First-principles data

| formula | space group | system | theory | remark | result |
|---|---|---|---|---|---|
| CaHfO3 (perovskite) | - | (001) film coherently strained by -2% in plane, P21/m, pseudocubic frame with a ≤ b, monodomain at 0 K and fixed strain | r²SCAN+rVV10 with PBEsol's Born charges and ε∞ | not checked against measurements | directionally averaged static relative permittivity εr 25.1; out-of-plane ε(0) 27.2; static relative permittivity along the a axis 18.9; static dielectric constant along b 29.2; c-axis static κ 27.2 |
| cubic intermetallic LiTl | Pm-3m, cubic | at the r2SCAN equilibrium geometry | PBEsol + Boltzmann transport with a constant mean free path | the same calculation in r2SCAN missed its lab check | nH(295 K) from the magnitude of the mean Hall coefficient 44.9 ×10²² cm⁻³; μ_Hall/ℓ (T = 295 K, MFP ℓ in nm) 0.162 cm²/Vs |
| glassy In2O3 | - | O atom (bonded to 4 In at 2.17 to 2.33 Å), quenched sample no. 1, free of defects | r²SCAN | such values missed their lab check; a learned potential made the glass | ¹⁷O C_Q 2.50 MHz; asymmetry parameter η of the electric field gradient tensor 0.64 |
| a-In–Ga–Zn–O with cation ratio In:Ga:Zn = 5:1:3 | - | O atom (bonded to 2 Ga and 2 Zn; 3.51 Å from the defect) at an O vacancy holding one H (charge +1; as H on metal; the missing O was bonded to 1 Ga and 2 Zn; nearest metals Ga at 1.9 Å, Zn at 2.0 Å, Zn at 2.3 Å, In at 3.0 Å and Ga at 3.4 Å) | HSE06 on r²SCAN geometries | such values missed their lab check; a learned potential made the glass | ¹⁷O C_Q 3.28 MHz |
| interstitial O in amorphous In-Ga-O with an In/Ga atomic ratio of 2/1 | - | charge 0, as a peroxide ion, with O bonded to Ga at 1.96 Å, Ga at 2.23 Å, and O bonded to Ga at 1.96 Å, In at 2.28 Å | r²SCAN | a learned potential made the glass | distance between the two bonded oxygen atoms 1.465 Å; harmonic frequency of the defect's highest localized mode with the host clamped 885 cm⁻¹; average Bader effective charge of the O in question -0.73 e |
| monoclinic HfO2 | P21/c | interstitial H next to interstitial N, charge +1, spin 1/2, about C1 symmetry, nucleus: Hf with 7 O at 2.05 to 2.33 Å and 1 N at 2.18 Å, 2.18 Å from the atom with the most spin | HSE | this charge is never the stable one; the isotropic part lacks core polarization | A_iso(¹⁷⁷Hf) -12.4 MHz; dipolar ¹⁷⁷Hf hyperfine coupling constant T (A∥ = a_iso + 2T) 0.39 MHz |
| charge-compensated Nb-doped polar orthorhombic ZrO2 (Pca2_1) with Nb on 12.5% and vacancies on 3.12% of the cation sites | - | no applied stress, Zr27Nb4O64 quasirandom supercell (one configuration), homogeneous reversal via polar-spacer layer interchange | r²SCAN+rVV10 | - | volume per cation at the transition state 33.89 Å^3; computed band gap (at the transition state) 3.6 eV |
| aqueous deprotonation with ligand loss [Co(C4H5O6)(H2O)4]⁺ → [Co(C4H4O6)(H2O)3] + H2O + H⁺ | - | ligand, in any protonation state: L-tartrate | LC-ωPBE-D3(BJ)/SMD//B3LYP-D4 with no outer waters and a literature proton hydration energy | the same calculation in ωB97M-V/SMD missed its lab check; the method's mean absolute error on like measurements is 4.1 log units | pK_a at 25 °C 0.0 |
| adsorbed C2H4 on the silicon-terminated (210) surface of TiSi (indexed with b < c < a) | - | - | rev-vdW-DF2 | - | closest C(ads)–Si(surf) contact 2.15 Å; closest C(ads)–Ti(surf) contact 2.14 Å; closest H(ads)–Ti(surf) contact 2.14 Å; maximum C-H bond length within the adsorbate 1.13 Å; d_C–C of the adsorbed species 1.48 Å |
| H loss from cyclo[C(CH)CHCHCHCH]* to the surface, giving cyclo[C(C)CHCHCHCH]* + H*, on Ir(111) | - | - | harmonic transition-state theory on RPBE//rev-vdW-DF2 | - | log10 of the forward rate constant in s⁻¹ at 200 °C 7.1; log10 of the forward rate constant in s⁻¹ at 300 °C 8.2; log10 of the forward rate constant in s⁻¹ at 400 °C 9.0; log10 kb (s⁻¹ per site, unit coverages) at 300 °C 7.7 |
| B19 MoRh | - | - | RPBE + Boltzmann transport | the same calculation in r2SCAN missed its lab check; the phonons aren't converged; the lattice has imaginary phonons at 295 K in one or more functionals | ρph along the a axis at 673 K 34.3 μΩ-cm; electron-phonon resistivity at 673 K along [010] 28.3 μΩ-cm; phonon-limited electrical resistivity along c at 673 K 32.6 μΩ-cm; average electrical resistivity over crystal directions at 673 K, phonon scattering only 31.6 μΩ-cm |
| glassy InGaZnO4 | - | Zn atom (bonded to 4 O; to 5 O without the defect; 2.10 Å from the defect) at an O vacancy (charge 0; the missing O was bonded to 1 In and 3 Zn; nearest metals In at 1.5 Å, Zn at 2.0 Å, Zn at 2.1 Å, Zn at 2.2 Å and Ga at 3.9 Å) | r²SCAN | not checked against measurements; a learned potential made the glass; with the core hole its sign may differ | initial-state Zn 1s core-level binding energy shift relative to the Zn average in the defect-free film 0.69 eV; initial-state Zn 1s core-level binding energy shift relative to the same atom in the defect-free structure 0.72 eV |
| 4H-silicon carbide | - | F interstitial defect adjacent to C-site B, 4H polytype, charge 0, Cs symmetry, atom: the defect's B, with 1 F and 3 Si as neighbours | r²SCAN | - | Einstein wavenumber ν̃_E in the stiffest direction with the remaining atoms held fixed 847 cm⁻¹; middle principal Einstein frequency of the atom with the rest of the lattice held fixed 838 cm⁻¹; single-atom vibrational frequency in the softest direction with all other atoms frozen 697 cm⁻¹ |
| Y-doped wurtzite Al0.67Sc0.33N with Y on 4.17% of cation sites | - | zero stress, one Al30Sc16Y2N48 special quasirandom structure (SQS) | GGA-PBEsol | - | c-axis longitudinal acoustic velocity with piezoelectric stiffening 8.16 km s⁻¹ |
| hydrogenated amorphous carbon (a-C:H) with 36% H (modelled as C96H54) | - | one CO molecule, at one cell's lowest site, centred 2.64 Å from the nearest atom of the undisturbed glass, closest contact O to H 2.67 Å, at rest | r²SCAN+rVV10 | the glass is a bond-switching model; for the intact gas, which may also react with the glass | sum of the net Bader charges of the molecule's atoms -0.03 e; separation of the bonded atoms in the molecule 1.137 Å; largest atomic displacement u_max (glass atoms only) 0.07 Å; strain energy of the glass network 0.00 eV |
| the gas-phase dissociative ionization e⁻ + SiH(OEt)3 → Si(OEt)3 + H⁺ + 2 e⁻ | - | - | r²SCAN-D4//ωB97X-D3(BJ) | not checked against measurements | thermochemical threshold Eth(0 K) 17.50 eV |
| SiO2 on Si3N4 | - | Si atom (bonded to 3 N at 1.76 to 1.84 Å; 1.4 Å from the defect's centre; 1.3 Å into the amorphous Si3N4 from the interface) at an O vacancy (charge 0; 0.4 Å into the amorphous Si3N4 from the interface) in a stack | r²SCAN ΔSCF on HSE06 geometries | atoms' shifts narrowly missed their lab check; one small model of the interface; the frozen core made Si's shifts 12% too large in test molecules | Si 2p core-level shift relative to the same atom in the defect-free structure -0.51 eV |
| gas-phase dissociative ionization e⁻ + GaBr3(NCMe) → GaBr2(NCMe) + Br⁺ + 2 e⁻ | - | NCMe: acetonitrile | ωB97M-V//ωB97X-D3(BJ) | not checked against measurements | thermochemical threshold Eth(0 K) 15.39 eV |
| gaseous AlCpI2 | - | 10 Pa in 100 Pa N2 | unimolecular rate theory on CCSD(T)//PBE0-D3(BJ) | the same calculation in ωB97M-V missed its lab check on main-group rates | decadic logarithm of the maximum total rate coefficient for single-step unimolecular decomposition in s⁻¹ at 100 °C -25.4; decadic logarithm of the maximum total rate coefficient for single-step unimolecular decomposition in s⁻¹ at 200 °C -15.9; decadic logarithm of the maximum total rate coefficient for single-step unimolecular decomposition in s⁻¹ at 300 °C -9.7; decadic logarithm of the maximum total rate coefficient for single-step unimolecular decomposition in s⁻¹ at 400 °C -5.4; temperature at which the maximum estimate of the total one-step unimolecular dissociation rate reaches 0.01 s⁻¹ 510 °C |
| F-decorated O vacancy near the interface of amorphous HfO2 on amorphous InGa3Zn2O8 | - | d_int = 0.2 Å (in a-HfO2, from interface #1) | HSE | one site in one model; shallow levels aren't counted | q for E_VBM ≤ EF ≤ E_CBM in a-InGa3Zn2O8 1 e |
| glassy Ga2O3 | - | O atom (bonded to 3 Ga at 1.95 to 2.06 Å), quenched sample no. 3, free of defects | r²SCAN with semicore states | such values missed their lab check; a learned potential made the glass | ¹⁷O C_Q 3.76 MHz |
| Se-substitutional O in freestanding ML 1T-PtSe2 | - | - | HSE | a hybrid suits the metal reservoir poorly; a lower bound, as the guest's own compounds aren't counted; not checked against measurements | formation energy at q = 0 under platinum-rich conditions with O2 gas as the oxygen source 0.03 eV; formation energy at q = 0 under selenium-rich conditions with O2 gas as the oxygen source 0.80 eV |
| magnesium–tungsten neutral-atom pair in isolation | - | lowest electronic state obtained, classical binary collision, repulsive part of the potential only, energy in the centre-of-mass frame | scalar-relativistic MP2 | not checked against measurements | momentum transfer cross-section σmt at a collision energy of 100 eV 3.83 Å² |
| sapphire (alumina) | - | Al-site Ir, charge state 0, defect concentration 1×10²⁰ cm⁻³, orientational average | r²SCAN + T-matrix and Boltzmann transport | this method missed its lab check | lattice thermal conductivity at room temperature with defect scattering from the mass difference only 27.7 W/(m·K); lattice thermal conductivity at room temperature with defect scattering from force-constant changes only 35.7 W/(m·K) |
| gaseous SiCl2(NH2) | - | name: amidodichlorosilicon | binary-encounter-Bethe (BEB) theory on Hartree-Fock orbitals with an ωB97M-V threshold | not checked against measurements | ionization rate constant Kiz for Maxwellian electrons at Te = 2 eV 3.5e-16 m³/s; ionization rate constant Kiz for Maxwellian electrons at Te = 3 eV 2.5e-15 m³/s; ionization rate constant Kiz for Maxwellian electrons at Te = 5 eV 1.6e-14 m³/s; ionization rate constant Kiz for Maxwellian electrons at Te = 10 eV 8.1e-14 m³/s |
| acac adsorbed on Ru/Si-terminated CsCl-type RuSi(110) | - | acac: acetylacetonate | r²SCAN+rVV10//rev-vdW-DF2 | the same calculation in rev-vdW-DF2 missed its lab check | formation energy w.r.t. CH4(g) + H2O(g) + H2(g) 5.16 eV |
| amorphous In-Ga-Zn oxide (In:Ga:Zn = 4:1:1) | - | O atom (bonded to 4 In; to 3 In without the defect; 3.56 Å from the defect) at an O vacancy (charge +2; the missing O was bonded to 3 In and 1 Zn; nearest metals Zn at 2.1 Å, In at 2.4 Å, In at 2.7 Å, In at 2.8 Å and Ga at 3.2 Å) | r²SCAN | not checked against measurements; a learned potential made the glass; includes a lasting rearrangement of the glass; without the cell's charged background, about 0.2 eV higher per unit of positive charge; with the core hole its sign may differ | initial-state O 1s core-level binding energy shift relative to the O average in the defect-free film -0.43 eV; initial-state O 1s core-level binding energy shift relative to the same atom in the defect-free structure -0.01 eV |
| hydroxylated wz-ZnO(0001) slab with a bridging OH surface density of 5.6 nm⁻² | - | reaction O-H* + SiMe3(NMe2) → O-SiMe3* + HNMe2 (SiMe3(NMe2) = (dimethylamino)trimethylsilane), cell footprint 1.08 nm² | rev-vdW-DF2//r²SCAN+rVV10 | not checked against measurements; the polar slab has an unscreened field | reaction energy from the separated reactants to the adsorbed products -1.30 eV; reaction energy between isolated reactants and isolated products -0.81 eV; net reaction energy with reactants and products at infinite separation and the surface annealed -0.87 eV; desorption energy of the gaseous by-product 0.50 eV |
| sodium–lutetium neutral-atom pair in isolation | - | zero of energy at infinitely separated atoms, lowest electronic state obtained | scalar-relativistic r²SCAN | not checked against measurements | energy relative to the separated atoms at R = 0.25 Å 7471.7 eV; energy relative to the separated atoms at R = 0.3 Å 4796.1 eV; energy relative to the separated atoms at R = 0.35 Å 3171.4 eV; energy relative to the separated atoms at R = 0.4 Å 2183.1 eV; energy relative to the separated atoms at R = 0.45 Å 1554.3 eV; energy relative to the separated atoms at R = 0.5 Å 1130.8 eV |
| CH3C on the mixed hafnium/nitrogen-terminated HfN (100) surface | - | - | rev-vdW-DF2 | the program warned about an electronic state | closest C(ads)–N(surf) contact 1.50 Å; closest C(ads)–Hf(surf) contact 2.27 Å; d_C–C of the adsorbed species 1.52 Å; maximum C-H bond length within the adsorbate 1.12 Å |
| ZrB2 | P6/mmm | H trapped at a vacancy of B, H next to 1 B | PBEsol on rescaled r²SCAN geometries | not checked against measurements | ZPE-uncorrected E_bind(H_i–vacancy) with attraction taken as positive 1.84 eV; Eb(H–vacancy) for interstitial H (positive = bound, incl. r²SCAN ZPE) 1.92 eV |
| bare W(110) | - | Ru atom (in C5H5Ru; bonded to 5 C, and to 4 W of the surface) of the adsorbed product of the step RuCp2 → Ru(C5H5)* + C5H5*, coverage 0.88 per nm² | RPBE ΔSCF on r²SCAN+rVV10 geometries | its lab check passed, but had no case like this; its calibration, in a metal, may not carry over; the product may have lower forms; less sure for a transition metal in a compound | Ru 3d5/2 binding energy (referenced to the Fermi level, calibrated to one measured line) 279.60 eV |